Computed values

We ran r²SCAN+rVV10 on aniline adsorbed on a free sheet of graphene (adsorbed without dissociation, 0.77/nm²) and found that its energy of adsorption, negative when adsorption is favorable is -0.55 eV.
When AlMe3 adsorbed on α-quartz SiO2(0001) with 9.7 geminal silanols per nm² (adsorbed without dissociation, 0.70/nm²) is calculated with RPA@PBEsol//r²SCAN+rVV10 (remark: not checked against measurements; counts from the monomer, though the vapour can be largely dimers), the energy of adsorption, negative when adsorption is favorable is -0.76 eV.
When MoF6 adsorbed on hydroxylated monoclinic HfO2(-111), with 2.3 terminal OH, 2.3 bridging OH and 2.3 H2O per nm² (coverage 0.76 per nm², intact) is calculated with rev-vdW-DF2//r²SCAN+rVV10 (remark: not checked against measurements; a bond of the surface opens), the energy of adsorption, negative when adsorption is favorable is -1.86 eV.
We ran HSE06-D3//r²SCAN+rVV10 on AlMe2(OiPr) adsorbed on hydroxylated bixbyite Y2O3(111), with 3.1 bridging OH per nm² (adsorbed without dissociation, 0.52/nm²) (remark: not checked against measurements; counts from the monomer, though the vapour can be largely dimers) and found that its energy of adsorption, negative when adsorption is favorable is -3.77 eV.
We ran ωB97M-V//r²SCAN+rVV10 on BF3 adsorbate on Si(111) with a complete Si–CH3 termination layer (adsorbed without dissociation, 0.87/nm²) (remark: not checked against measurements; at best metastable, as a reacted form is lower in r2SCAN+rVV10) and found that its energy of adsorption, negative when adsorption is favorable is -0.21 eV.
When adsorbed CH3CN on Ni–Si-terminated NiSi(010) (lattice constants ordered b < a < c) is calculated with rev-vdW-DF2 (remark: this method missed its lab check), the Ead (negative = bound) is -1.73 eV and the formation energy taking CH4(g), NH3(g) and H2(g) as reference states is 1.67 eV.
We ran r²SCAN+rVV10//rev-vdW-DF2 on CH3 adsorbed on Si-terminated IrSi(011) (axes b < a < c) precovered with 3.2 (Cp) per nm² (1.57 nm² surface supercell) (remark: the same calculation in rev-vdW-DF2 missed its lab check on clean surfaces) and found that its Ead (negative = bound) is -2.01 eV.
When NMe3 adsorbed on Ru(0001), with a quarter layer of O in hcp hollows (2×2) (adsorbed without dissociation, 0.99/nm²) is calculated with r²SCAN+rVV10 (remark: not checked against measurements), the energy of adsorption, negative when adsorption is favorable is -1.52 eV.
We ran ωB97M-V//r²SCAN+rVV10 on GaN(10-10) with one NH2 on each top Ga and one H on each top N, with adsorbed SiCl4 (adsorbed without dissociation, 1.01/nm²) (remark: not checked against measurements; at best metastable, as a reacted form is lower in r2SCAN+rVV10) and found that its energy of adsorption, negative when adsorption is favorable is -1.25 eV.
When Mo(PhEt)2 adsorbed on Mo(110) precovered with 4.6 NH per nm² (1.75 nm² cell, PhEt: ethylbenzene) is calculated with rev-vdW-DF2 (remark: this method missed its lab check on clean surfaces), the Ead (negative = bound) is -1.17 eV and the change in adsorption energy relative to the clean surface (positive = weaker binding) is 1.03 eV.
We ran r²SCAN+rVV10//rev-vdW-DF2 on adsorbed F atom on F-precovered Ir(211), precoverage 14.6 × 10¹⁴ cm⁻² (1.09 nm² surface supercell) (remark: the same calculation in rev-vdW-DF2 missed its lab check on clean surfaces; the layer rearranges into a higher form than its reference, and a lower one may exist; the layer has a lower arrangement that the search missed) and found that its Ead (negative = bound) is -2.84 eV and its change in adsorption energy relative to the clean surface (positive = weaker binding) is 1.35 eV.
When hydroxylated anatase TiO2(001) (4.7 terminal OH per nm²) with adsorbed BH3 (adsorbed without dissociation, 0.78/nm²) is calculated with rev-vdW-DF2//r²SCAN+rVV10 (remark: not checked against measurements; the real surface's reconstruction is left out; counts from the monomer, though the vapour can be largely dimers; at best metastable, as a reacted form is lower in r2SCAN+rVV10), the energy of adsorption, negative when adsorption is favorable is -1.16 eV.